{"compound": "bare α-Al2O3(1-102)", "system": "etch step *Al + *OH + HCl(g) → *Al-Cl + H2O(g) (HCl turning OH into H2O; once the site has reacted with 1 HCl), 1.22 nm² cell", "method": "r2SCAN+rVV10", "remark": "not checked against measurements; a higher saddle may lie on the way; includes a rearrangement after desorption; the saddle covers only a later part of the step", "effective barrier (largest energy rise from an earlier to a later state along the pathway, including desorption) [eV]": 1.61}
{"compound": "the reaction Ti(CH3CH(CH3)O)4* → Ti(CH3CH(CH3)O)3* + CH3CH(CH3)O* on Si-terminated C54-TiSi2(111) precovered with 13.2 H per nm²", "system": "1.82 nm² cell", "method": "harmonic transition-state theory on r2SCAN+rVV10//rev-vdW-DF2", "remark": "the same calculation in rev-vdW-DF2 missed its lab check on clean surfaces' barriers; the layer has a lower arrangement that the search missed; the saddle has no imaginary mode on a rigid slab; the surface itself rearranges; the search may have missed a lower arrangement of the layer; may include a further rebuilding of the surface; any barrier to entering the layer is left out; may be too fast, as any rise to the separated fragments isn't counted", "decadic logarithm of the reactive sticking coefficient at 300 °C in the absence of blocking by the layer": -5.5}
{"compound": "β-Si3N4(0001) with 6.0 OH and 6.0 NH per nm²", "system": "C atom (bonded to 3 H and C; C-C 1.53 Å; one of 2 alike) of intact adsorbed AlEt3, coverage 0.67 per nm²", "method": "r2SCAN on r2SCAN+rVV10 geometries", "remark": "the surface is metastable, as it has a lower form", "Bader effective charge of carbon in the ground state [e]": 0.03, "net Bader charge of the core-ionized carbon atom, core-hole charge included [e]": -1.06, "number of electrons gained by the adsorbate on core-hole formation from Bader analysis, which overestimates the charge transfer": 0.06, "initial-state C 1s CLS range over like atoms (max − min) [eV]": 0.12}
{"compound": "a-In–Ga–Zn–O with cation ratio In:Ga:Zn = 2:1:2", "system": "O atom (bonded to 2 In, 1 Ga and 1 Zn at 1.98 to 2.27 Å), defect-free, quenched sample 7", "method": "LAK on r2SCAN geometries", "remark": "such values missed their lab check; a learned potential made the glass", "C_Q(¹⁷O) [MHz]": -2.09}
{"compound": "Ti(CH3)Cl2 adsorbed on N/Ti-terminated TiN(100)", "method": "RPBE//rev-vdW-DF2", "remark": "the same calculation in rev-vdW-DF2 missed its lab check", "formation energy ΔEf with respect to solid titanium and gaseous CH4, HCl and H2 [eV]": -2.43}
{"compound": "luzonite-type Ga0.75Al0.25As", "system": "tantalum interstitial defect, an ordered alloy, with the pure elements as reservoirs", "method": "HSE06 hybrid DFT", "remark": "a lower state may be missing; a hybrid suits this metal reservoir poorly; not checked against measurements", "defect formation enthalpy with the Fermi energy at midgap [eV]": 3.72, "q minimizing the formation energy E_f(q) at EF = Eg/2 above the VBM [e]": 2, "formation energy (charge +2, Fermi level at VBM) [eV]": 2.05, "formation energy (charge +1, Fermi level at VBM) [eV]": 2.96, "formation energy (charge 0, Fermi level at VBM) [eV]": 4.27}
{"compound": "amorphous Ga-Zn-O with Ga:Zn = 5:1", "system": "O atom (bonded to 2 Ga and 1 Zn at 1.84 to 2.06 Å), defect-free, quenched sample 3", "method": "r2SCAN with semicore states", "remark": "such values missed their lab check; a learned potential made the glass", "C_Q(¹⁷O) [MHz]": 5.11}
{"compound": "bare W(110)", "system": "reaction Cl* + SiH3* → SiH3Cl (ligand's removal by a reducing agent's fragment; following SiH3Cl → SiH3* + Cl*; the grafted Si is bonded to three W of the surface), 1.13 nm² cell", "method": "r2SCAN+rVV10", "remark": "not checked against measurements", "net reaction energy to the desorbed, separated products [eV]": 4.06}
{"compound": "gaseous SnCl3I", "system": "name: trichloroiodotin", "method": "binary-encounter-Bethe (BEB) theory on G0W0 levels//ωB97X-D3(BJ)", "remark": "not checked against measurements", "total electron ionization cross section at 12 eV [Å²]": 0.401, "total electron ionization cross section at 15 eV [Å²]": 3.16, "total electron ionization cross section at 20 eV [Å²]": 8.00, "total electron ionization cross section at 30 eV [Å²]": 14.0, "total electron ionization cross section at 50 eV [Å²]": 18.1, "total electron ionization cross section at 70 eV [Å²]": 18.4}
{"compound": "InP", "system": "indium-site rhenium, in its lowest form at each charge", "method": "DD-r2SCAN", "triply degenerate eigenvalue of the elastic dipole tensor (q = +2, EF = Ev, > 0 for dilatation of the crystal) [eV]": -2.9}
{"compound": "bixbyite-structure Y2O3(111) fluorinated to 3.1 F per nm²", "system": "ligand transfer F* + TiCl4 → Cl* + TiFCl3, which hands Cl to a top Y atom (originally bonded to 3 O and 3 F), 1.94 nm² cell", "method": "r2SCAN+rVV10", "remark": "this method missed its lab check on barriers; the products lie above the transition state; the saddle covers only part of the step", "saddle-point energy relative to the separated reactants [eV]": -1.51}
{"compound": "hydroxylated wurtzite ZnO(0001), with 5.6 bridging OH per nm²", "system": "surface Zn atom (bonded to 3 O, and to N of the adsorbate; 1.2 Å below the adsorbate-free surface's top heavy atom) beside intact adsorbed SiMe3(NMe2), coverage 0.92 per nm²", "method": "r2SCAN+rVV10", "remark": "the slab has an unscreened polarization field; a bond of the surface opens", "zinc–oxygen bond length [Å]": 1.98, "surface–adsorbate Zn–N bond length [Å]": 2.22}
{"compound": "GeS2 glass", "system": "one H2O molecule, at one cell's lowest site, centred 2.44 Å from the nearest atom of the undisturbed glass, closest contact O to Ge 1.91 Å, at rest", "method": "r2SCAN+rVV10", "remark": "a learned potential made the glass; bonds of the glass change", "rigid-host harmonic frequency ω of guest mode 7 (in descending order of frequency) [cm⁻¹]": 490, "rigid-host harmonic frequency ω of guest mode 8 (in descending order of frequency) [cm⁻¹]": 280, "rigid-host harmonic frequency ω of guest mode 9 (in descending order of frequency) [cm⁻¹]": 190}
{"compound": "*CH3N(CH3)CH2CH(O)N(CH3)CH3 → *CH3N(CH3)CH2CHN(CH3)CH3 + *O over Co(0001)", "method": "harmonic transition-state theory on RPBE//rev-vdW-DF2", "log10 kf(200 °C) in s⁻¹": 8.3, "log10 kf(300 °C) in s⁻¹": 9.2, "log10 kf(400 °C) in s⁻¹": 9.9, "lg(k_rev/s⁻¹) at 300 °C, site-normalised, unit coverages": 10.2}
{"compound": "Ru(acac)2(CO)2* → Ru(CH3C(O)CHC(CH2)O)(acac)(CO)2* + H* (acac = acetylacetonate) on Ru(10-15) with a preadsorbed CO layer of 5.9 per nm²", "system": "1.69 nm² cell, acac: acetylacetonate", "method": "r2SCAN+rVV10//rev-vdW-DF2", "remark": "the same calculation in rev-vdW-DF2 missed its lab check on clean surfaces' barriers", "barrier height from the adsorbed reactant to the transition state [eV]": 0.71}
{"compound": "ordered Hf0.5Zr0.5O2", "space_group": "Pc", "system": "oxygen-site carbon complexed with hafnium-site magnesium, polar orthorhombic phase, Hf and Zr in alternate (001) planes, charge -1, spin 1/2, on the O site with 2 Hf and 1 Zr at a mean 2.11 Å, about C1 symmetry, nucleus: Zr with 6 O at 2.06 to 2.44 Å and 1 C at 2.31 Å, 2.31 Å from the atom with the most spin", "method": "HSE06 hybrid DFT", "remark": "the isotropic part lacks core polarization", "axial hyperfine parameter b of ⁹¹Zr (defined by A∥ = a + 2b) [MHz]": -4.30}